First-principles data

When the band of the Si-O stretch of OH bonded to Si (mixed with the bend of OH bonded to Si; motion of the slab's own bonds; 3 modes per cell) at the reacting site before the step O-H* + SiMe2(NMe2)2 → O-SiMe2(NMe2)* + HNMe2 on α-cristobalite SiO2(101) with 4.9 single silanols per nm² (1.6 nm² cell) is calculated with GGA-PBEsol, the average bond length for the stretching mode is 1.641 Å.
We ran rev-vdW-DF2 on the band of the symmetric C-H stretch of CH3 bonded to Si (3 modes per cell) at the reacting site after the step O-H* + SiMe3(NMe2) → O-SiMe3* + HNMe2 on hydroxylated m-HfO2(001) surface at a bridging OH coverage of 7.6 nm⁻² (1.1 nm² cell) (remark: the product may have lower forms) and found that its average bond length for the stretching mode is 1.103 Å.
When the band of the Si-Sn stretch of SnH3 bonded to Si (mixed with the motion of the slab's own bonds; one mode per cell) at the reacting site after the step SnH4(g) → SnH3* + H* (at the two atoms of one dimer (bare Si and bare Si)) on clean Si(001)-2×1 (2.4 nm² cell) is calculated with GGA-PBEsol (remark: the product may have lower forms), the average bond length for the stretching mode is 2.569 Å.
We ran r2SCAN+rVV10 on the band of the O-H stretch of OH bonded to two Al (the lower in wavenumber of 2 such; one mode per cell) at the reacting site before the step O-H* + SiMe2(NMe2)2 → O-SiMe2(NMe2)* + HNMe2 on hydroxylated α-Al2O3(0001), with 15.3 bridging OH per nm² (1.4 nm² cell) and found that its average bond length for the stretching mode is 0.961 Å and its Cartesian spring constant between the bonded atoms along the internuclear axis is 49.2 eV/Å².
When the band of the antisymmetric N-C stretch of CH3 bonded to N (mixed with the skeletal bend at Hf bonded to three N and O; 3 modes per cell) at the reacting site after the step O-H* + Hf(NMe2)4 → O-Hf(NMe2)3* + HNMe2 on Ge(100)-(2×1) surface made up of H–Ge–Ge–OH dimers with all OH groups on one side of the row (1.3 nm² cell) is calculated with r2SCAN+rVV10 (remark: the product may have lower forms), the average bond length for the stretching mode is 1.450 Å, the Cartesian spring constant between the bonded atoms along the internuclear axis is 20.4 eV/Å² and the share of the assigned vibration in the band is 55 %.
We ran rev-vdW-DF2 on the band of the antisymmetric N-H stretch of weakly hydrogen-bonded NH2 bonded to Si (7 modes per cell) at the reacting site before the step N-H* + MoCl5 → N-MoCl4* + HCl on β-Si3N4(0001) (NH2: 6.0 nm⁻², NH: 6.0 nm⁻²) (1.5 nm² cell) and found that its average bond length for the stretching mode is 1.021 Å.
We ran rev-vdW-DF2 on the band of the O-H stretch of hydrogen-bonded OH2 bonded to Ga (the 3rd highest in wavenumber of 5 such; one mode per cell) on GaN(0001) with H2O on one quarter of the topmost Ga atoms and OH on all the others (1.0 nm² cell) (remark: the slab has an unscreened polarization field) and found that its average bond length for the stretching mode is 1.025 Å.
We ran GGA-PBEsol on the band of the O-H stretch of OH bonded to two Zr (one mode per cell) at the reacting site before the step O-H* + SiMe3(NMe2) → O-SiMe3* + HNMe2 on hydroxylated m-ZrO2(-111) surface at a bridging OH coverage of 4.5 nm⁻² (1.3 nm² cell) and found that its average bond length for the stretching mode is 0.975 Å.
When the band of the Mo-O stretch of O bonded to Mo and Ru (one mode per cell) at the reacting site after the step MoOCl4 → MoOCl3* + Cl* on clean Ru(0001) (1.0 nm² cell) is calculated with GGA-PBEsol (remark: the product may have lower forms), the average bond length for the stretching mode is 1.784 Å.
We ran GGA-PBEsol on the band of the Si-H stretch of SiH bonded to two Ge and Si (one mode per cell) at the reacting site after the step Si2H6(g) → Si2H5* + H* (at the two atoms of one dimer (bare Si and bare Si)) on clean Si0.25Ge0.75(001)-2×1 (2.5 nm² cell) (remark: the product may have lower forms) and found that its average bond length for the stretching mode is 1.508 Å.